Calculated properties

Ag2InGaO4 (P-3m1) by r²SCAN shifted to the HSE06 gap -> ordinary refractive index at 589 nm 2.32, refractive index n in the crystallographic c direction at λ = 589 nm 2.21